KCrV2O7 in P2/c, (100) surface
functional: r2SCAN+U
ionization energy: 4.42 eV

Sr3Ga4O9 in P-1, (100) surface
functional: r²SCAN
ionization energy: 5.33 eV

Mg4ZnS5 in R3m, (11-20) surface
functional: r²SCAN
ionization energy: 6.34 eV

Ca3Al2Si3O12 in Ia-3d, (110) surface
functional: r²SCAN
ionization energy: 5.96 eV

Cd3Ga2Te6 in C2, no. 5, (20-1) slab
functional: r²SCAN
ionization energy: 5.10 eV

Sr3W2O9 in C2/c, no. 15, (113) slab
functional: r²SCAN
ionization energy: 6.90 eV

SrCuScS3 in Cmcm, (130) surface
functional: r²SCAN
ionization energy: 4.26 eV

LiHf2N3 in Cmcm, no. 63, (001) slab
functional: r²SCAN
ionization energy: 4.73 eV

double perovskite lanthanum magnesium titanate, (010) slab
functional: r2SCAN+rVV10
ionization energy: 6.05 eV

Sc6MoO12 in R-3, no. 148, (0001) slab
functional: r²SCAN
ionization energy: 6.98 eV

LiSrBi in Pnma, (210) surface
functional: r²SCAN
ionization energy: 3.93 eV

Ba3NiO4 in R-3c, (0001) surface
functional: r²SCAN
ionization energy: 2.89 eV

double perovskite Sr2CaMoO6, (111) slab
functional: r²SCAN
ionization energy: 5.45 eV

Er7FeI12 in R-3, no. 148, (11-20) slab
functional: r²SCAN
remark: 4f levels left out
ionization energy: 4.10 eV

AgCoF6 in P-1, (010) surface
functional: r²SCAN
ionization energy: 8.62 eV

ordered Hg0.8Zn0.2Se in R3m, no. 160, (11-20) slab
functional: r²SCAN
ionization energy: 5.59 eV

KLa2NbO6 in C2/m, no. 12, (001) slab
functional: r²SCAN
ionization energy: 4.38 eV

barium cuprate (BaCuO2) in P4/mmm, no. 123, (112) slab
functional: r²SCAN
ionization energy: 3.83 eV

Cu2CdSiSe2S2 in C2, no. 5, (100) slab
functional: r²SCAN
ionization energy: 5.03 eV

KMgAs in P4/nmm, no. 129, (001) slab
functional: r2SCAN+rVV10
ionization energy: 2.14 eV

Rb2Ge2S5 in C2/c, no. 15, (100) slab
functional: r²SCAN
ionization energy: 5.65 eV

triclinic CaGe2O5, (110) slab
functional: r²SCAN
ionization energy: 6.89 eV

BeSO4 in I-4, (100) surface
functional: r²SCAN
ionization energy: 9.10 eV

arsenic triselenide (As2Se3) in P2_1/c, no. 14, (010) slab
functional: r2SCAN+rVV10
ionization energy: 5.52 eV